Simulation summary

## MoWNbS6 (P3m1, no. 156)
optB88-vdW results
average DOS within approximately ±0.4 eV of the Fermi level: 0.259 states/eV per atom

## NbHf3Sc2N6 (C2/m, no. 12), substitutional P impurity at the N site (PN) (site 1 of 2), 1 in 18
DFT (PBEsol) results
average DOS within approximately ±0.4 eV of the Fermi level: 0.273 states/eV per atom

## Ti3Pd5 (P4/mmm), Li substituting for Ti (next to 9 Pd and 5 Ti), 1 in 12
r2SCAN meta-GGA results
average DOS within approximately ±0.4 eV of the Fermi level: 0.639 states/eV per atom

## HfSc2MgN4 (P2/m, no. 10)
DFT (PBEsol) results
average DOS within approximately ±0.4 eV of the Fermi level: 0.065 states/eV per atom

## Al4Ni2Co (R-3m, no. 166), substitutional Au impurity at the Ni site (AuNi), 1 in 8
vdW-DF-cx results
average DOS within approximately ±0.4 eV of the Fermi level: 0.307 states/eV per atom

## GaV2C (P63/mmc, no. 194), substitutional Ru impurity at the vanadium site (Ru_V), 1 in 16
DFT (PBEsol) results
average DOS within approximately ±0.4 eV of the Fermi level: 0.581 states/eV per atom

## MoP2 (Cmc21), Lu substituting for Mo, 1 in 12
DFT (PBEsol) results
average DOS within approximately ±0.4 eV of the Fermi level: 0.238 states/eV per atom

## InCuAgSc (F-43m, no. 216), substitutional Co impurity at the Cu site (CoCu), 1 in 8
BEEF-vdW results
average DOS within approximately ±0.4 eV of the Fermi level: 0.436 states/eV per atom
spin polarization around the Fermi energy: -3.48 %
maximum spin magnetic moment on a single atom: 1.110 μ_B

## Sr2Ca6Ir (Fm-3m), Cu substituting for Ir, 1 in 4
DFT (PBEsol) results
average DOS within approximately ±0.4 eV of the Fermi level: 0.926 states/eV per atom

## TiV2Ir (P42/mmc)
HSE06 hybrid DFT results
average DOS within approximately ±0.4 eV of the Fermi level: 0.574 states/eV per atom

## Cu2C3S3 (P-1)
rev-vdW-DF2 results
average DOS within approximately ±0.4 eV of the Fermi level: 0.227 states/eV per atom

## CuPt3Ca2 (R-3m, no. 166), neutral Ca on the Pt site (CaPt), 24-atom cell
TM results
average DOS within approximately ±0.4 eV of the Fermi level: 0.433 states/eV per atom